harmonic transition-state theory on RPBE//rev-vdW-DF2 predicts that the fragmentation of adsorbed CH₂C(CH₂)N into CH₂CN and CH₂ adspecies on Al-terminated NiAl(100) has a log10(kf/s⁻¹) at 200 °C of -10.9, a log10(kf/s⁻¹) at 300 °C of -6.5, a log10(kf/s⁻¹) at 400 °C of -3.4 and a log10 of the reverse reaction rate per site in s⁻¹ at unit coverages and 300 °C of -2.9.
harmonic transition-state theory on r2SCAN+rVV10//rev-vdW-DF2 gives the surface dissociation step H₂(ad) → 2 H(ad) on ruthenium(0001) with a pre-existing fluorine coverage of 11.8 atoms per nm² (surface cell area 1.02 nm²) (remark: the same calculation in rev-vdW-DF2 missed its lab check on clean surfaces' barriers) a log10(kf/s⁻¹) at 200 °C of 6.9, a log10(kf/s⁻¹) at 300 °C of 7.4, a log10(kf/s⁻¹) at 400 °C of 7.8, a log10 of the reverse reaction rate per site in s⁻¹ at unit coverages and 300 °C of 11.6 and a log10(sr) at 300 °C, with sr the reactive sticking coefficient without blocking by the layer of -4.6.